Calculated properties

## Ti2AlC (space group P63/mmc), In migration by the vacancy mechanism, on Al's site, paired with a vacancy of Al
optB86b-vdW on r2SCAN geometries results
remark: not checked against measurements
solute–vacancy binding energy (positive = attractive): 0.10 eV

## amorphous Ga-Zn oxide (Ga:Zn = 1:5), Zn atom (bonded to 4 O; 2.56 Å from the defect) at an O vacancy holding one H (charge +1; as H on metal; the missing O was bonded to 4 Zn; nearest metals Zn at 1.8 Å, Zn at 1.9 Å, Zn at 2.6 Å, Zn at 2.7 Å and Zn at 3.1 Å)
DFT-r2SCAN results
remark: not checked against measurements; a learned potential made the glass; without the cell's charged background, about 0.2 eV higher per unit of positive charge; with the core hole its sign may differ
initial-state chemical shift of the Zn 1s binding energy from its mean in the defect-free film: -0.07 eV
initial-state ΔBE(Zn 1s) vs. the same atom without the defect: 0.21 eV

## clean gold (111) surface, ordered monolayer of the amine C12H27N (R-NH2 → RNH2*, R = dodecyl)
r2SCAN+rVV10 on rev-vdW-DF2 geometries results
remark: this kind of calculation missed its lab check; without the herringbone reconstruction; at one density or more, not every molecule is bonded to the surface
surface coverage that minimizes the energy per molecule (out of 3.92, 4.58 and 5.49): 5.49 molecules/nm²

## glassy In₂O₃, In atom (neighbours O at 2.14, 2.17, 2.18, 2.25 and 2.28 Å; H at 1.85 Å; nearest metal In at 3.21 Å; 1.85 Å from the defect) at interstitial H (charge -1; as H on metal; nearest metals In at 1.9 Å, In at 2.8 Å, In at 2.8 Å, In at 3.1 Å and In at 3.5 Å)
r2SCAN ΔSCF results
remark: not checked against measurements; a learned potential made the glass; usually not the lowest form at this charge; without the cell's charged background, about 0.2 eV higher per unit of positive charge
In 3d core-level shift (CLS) from the mean In binding energy in the pristine film: -0.34 eV

## amorphous Y2O3, reaction Y-O + NH3 → Y-NH2 + H-O of one molecule with one Y-O bond, at one 2.44 Å bond picked as typical, with the attacked Y bonded to 6 O, and the leaving O to 4 Y at angles of 100°, 106° and 142° to the bond, at the transition state
r2SCAN+rVV10 results
remark: a learned potential made the glass; other bonds change too; the attacked bond doesn't fully break
imaginary vibrational frequency with the remaining glass atoms frozen: 1064 cm^-1
leaving-group distance d(Y–O_lg) at the attacked Y: 2.69 Å
interatomic distance from the attacked Y center to the N of the reacting molecule: 2.48 Å
N(molecule)–H(transferred) distance: 1.30 Å
r(leaving O···transferred H): 1.24 Å

## Si₃H₈* → SiH₃SiHSiH₃* + H* on the Si-terminated tetragonal WSi₂(112) surface with 4.0 N(CH₃)₂/nm² preadsorbed, 1.24 nm² cell
RPBE//rev-vdW-DF2 results
reverse E_a relative to isolated adsorbed products: 1.44 eV
transition-state energy relative to the gas-phase reactant: 2.57 eV

## gaseous Co(CH3N(CH3)NH)(acac), acac: acetylacetonate
ωB97M-V//ωB97X-D3(BJ) results
remark: a ground state's spin is unsure
lowest-energy spin multiplicity: 4

## amorphous In-Ga-Zn oxide (In:Ga:Zn = 2:3:1), O atom (bonded to 1 In, 2 Ga and 1 Zn; 3.40 Å from the defect) at interstitial H (charge +1; as a hydroxyl; nearest metals Ga at 2.6 Å, Ga at 2.6 Å, In at 2.7 Å, Zn at 2.8 Å and Ga at 2.8 Å)
LAK on r2SCAN geometries results
remark: such values missed their lab check; a learned potential made the glass; includes a lasting rearrangement of the glass
oxygen-17 quadrupolar coupling C_Q: 2.14 MHz

## low-density a-InGaZnO₄ (ρ = 5.53 g/cm³), O atom (bonded to 3 In and 1 Zn; 2.91 Å from the defect) at an O vacancy with one H 3.2 Å away (charge -1; as H on metal; the missing O was bonded to 3 In and 1 Ga; the metals nearest to the vacant site are Zn at 1.4 Å, In at 1.8 Å, In at 2.3 Å, Ga at 3.0 Å and Ga at 3.5 Å)
DFT-r2SCAN results
remark: such values missed their lab check; a learned potential made the glass; metals trap two of the electrons, and in HSE06 such forms are almost never as stable as charge +1; includes a lasting rearrangement of the glass
oxygen-17 quadrupolar coupling C_Q: 3.55 MHz
electric field gradient asymmetry parameter: 0.24

## diamond cubic Si (space group Fd-3m), Au on Si's site next to interstitial Mn, charge 0, spin 2, about Cs symmetry, nucleus: Si with 4 Si at 2.32 to 2.43 Å and 1 Mn at 2.50 Å, 2.5 Å from the atom with the most spin
DFT-HSE06 results
remark: sensitive to the k-mesh; the isotropic part lacks core polarization
Si-29 contact hyperfine constant: 4.45 MHz
silicon-29 dipolar hyperfine coupling constant (A∥ − A_iso)/2: 1.25 MHz

## ruthenium (space group No. 194), (0001) cleavage through a layer of substitutional Fe on Ru sites, 3.95 Fe per nm² or 1 per 4 primitive cells of the plane, neutral cell, cut between atomic planes 2.13 Å apart
RPBE on rescaled r2SCAN geometries results
remark: the same calculation in r2SCAN missed its lab check
E_seg per Fe atom (bulk → relaxed cleavage surface, negative values weaken cohesion): -0.30 eV
relative change in relaxed W_sep vs. the pure crystal: -3.8 %

## alpha-alumina, Pᵢ defect, charge -1, no free-carrier scattering, averaged over directions
r2SCAN + T-matrix and Boltzmann transport results
remark: this method missed its lab check on dopants that give free carriers; the defect's scattering is probably a little low
threshold defect concentration (10% decrease in lattice thermal conductivity κ_lat, 300 K): 1.3e+19 cm^-3
threshold defect concentration (50% decrease in lattice thermal conductivity κ_lat, 300 K): 2e+20 cm^-3

## rutile (titanium dioxide), Zn_Ti defect, net spin 1 μB at charge -1 and 0 μB at charge -2
DFT-HSE06 results
remark: one charge is never the lowest (negative U); depends on the cell's size; from an extrapolated curve; such values missed their lab check
E_rel (q = -1, from the q = -2 geometry): 1.28 eV
Huang–Rhys factor in charge state -1, starting from the geometry of charge state -2: 38

## cubic scandium oxide, Gaᵢ defect, in the lowest form on its migration path
DFT-HSE06 results
remark: not checked against measurements
lowest principal elastic dipole moment at charge +3 and E_F = E_v (positive sign: defect expands the lattice): 8.9 eV
intermediate principal value of the elastic dipole tensor (positive = expansive) for charge state +3, Fermi level at the VBM: 8.9 eV
largest principal value of the elastic dipole tensor in charge state +3 with the Fermi level at the VBM (positive for lattice expansion): 12.2 eV

## wurtzite GaN (space group P63mc), Al on Ga's site next to interstitial N, charge +1, Cs symmetry, local vibrational mode: the highest of 6, mainly a stretch of N-N
DFT-r2SCAN results
fractional contribution of the defect's nitrogen atom to the kinetic energy of the mode: 0.51
fraction of the mode's kinetic energy on one N atom 1.27 Å from the defect N atom: 0.49
angle between the c axis and the displacement of the defect N atom: 53 degrees

## a-InGaO (In:Ga = 3:1), O atom (bonded to 3 In; 3.56 Å from the defect) at interstitial H (charge -1; as H on metal; nearest metals In at 1.8 Å, In at 2.0 Å, Ga at 2.9 Å, In at 3.1 Å and In at 3.3 Å)
DFT-r2SCAN results
remark: not checked against measurements; a learned potential made the glass; usually not the lowest form at this charge; without the cell's charged background, about 0.2 eV higher per unit of positive charge; with the core hole its sign may differ
initial-state chemical shift of the O 1s binding energy from its mean in the defect-free film: -0.26 eV
initial-state ΔBE(O 1s) vs. the same atom without the defect: -0.02 eV

## freestanding ZrO₂ membrane with (100) faces and 6 cation layers, derived from the antipolar orthorhombic Pbca polymorph, indexed on a 10.1 × 5.3 × 5.1 Å cell, with 2 NH3 taken up on each face per 27 Å² cell
PBEsol on r2SCAN+rVV10 geometries results
remark: not checked against measurements; the bare film is only metastable
[E(slab + n NH₃) − E(bare slab) − n E(NH₃)]/n: -1.168 eV

## Hf(NH₃)Br* → Hf(NH₂)Br* + H* on Hf/N-terminated HfN(100)
harmonic transition-state theory on RPBE//rev-vdW-DF2 results
remark: the barrier may be too low, as DFT didn't follow the whole path
log10 k_fwd (s⁻¹) at 200 °C: 9.3
log10 k_fwd (s⁻¹) at 300 °C: 9.8
log10 k_fwd (s⁻¹) at 400 °C: 10.2
log10(k_rev/s⁻¹) at 300 °C, per site at unit coverages: -4.0

## bare TiN(100) surface, Sn atom (bonded to 4 Cl) of intact adsorbed SnCl4, coverage 0.86 per nm²
PBEsol ΔSCF on r2SCAN+rVV10 geometries results
remark: its lab check passed, but had no case like this; its calibration, in a metal, may not carry over
Sn 3d5/2 core-level binding energy relative to E_F (calibrated against one experimental peak): 486.73 eV

## gaseous VCl3(NiPr2)⁺, singlet, cation of: trichloro(diisopropylamido)vanadium
ωB97X-D3(BJ) results
remark: the ion is at best metastable
net atomic charge of vanadium in the Hirshfeld scheme: 0.43 e
lowest net atomic charge on Cl from Hirshfeld population analysis: 0.00 e
highest q_Hirshfeld among the Cl atoms: 0.07 e
net Hirshfeld charge on the diisopropylamido (NiPr₂) ligand: 0.49 e

## solid Cd(C8H18O4)(hfac)2 (C8H18O4 has SMILES COCCOCCOCCOC), molecular crystal, space group Pna21, 4 formula units per primitive cell
r2SCAN-D4//rev-vdW-DF2 results
remark: the same calculation in rev-vdW-DF2 missed its lab check on differences between like compounds; melting and decomposition are ignored; this method overstates metal-organics' vapor pressures, on average over tenfold; a very soft mode may overstate the entropy and pressure
log10 of the vapor pressure in Pa at 25 °C: -2.6
log10 of the vapor pressure in Pa at 75 °C: 0.5
log10 of the vapor pressure in Pa at 125 °C: 2.8
log10 of the vapor pressure in Pa at 175 °C: 4.5
temperature giving 1 Torr saturation vapor pressure over the solid: 383 K

## HZO (space group No. 7), Mg_Hf–v_O complex, an ordered alloy, in its lowest form at each charge
DFT-r2SCAN results
remark: not checked against measurements
lowest principal elastic dipole moment at charge 0 (positive sign: defect expands the lattice): -5.6 eV
middle principal value of the elastic dipole tensor P_ij at q = 0 (positive = expands the crystal): 2.2 eV
largest principal value of the elastic dipole tensor in charge state 0 (positive for lattice expansion): 4.9 eV

## BaTiO₃ perovskite, 2 Ba replaced by K and 2 Ti replaced by Nb, 8 formula units, one quasi-random cell, stress-free, space group Cm, pseudocubic axes a ≤ b ≤ c
DFT-PBEsol results
remark: the same calculation in PBEsol on the r2SCAN+rVV10 structure missed its lab check
electronic dielectric constant along a: 6.00
electronic dielectric constant ε_∞ along b: 6.00
cc component of the high-frequency dielectric tensor ε_∞: 5.63

## RuSi (space group Pm-3m), Re migration by the interstitial mechanism
DFT-r2SCAN results
QTAIM (Bader) net atomic charge of Re at the saddle point: -0.92 e
Re magnetic moment at the saddle point: 0 μ_B
saddle-point relaxation volume: 31.5 Å^3
shortest Re-Si interatomic distance at the saddle point: 2.19 Å
shortest Re-Ru interatomic distance at the saddle point: 2.26 Å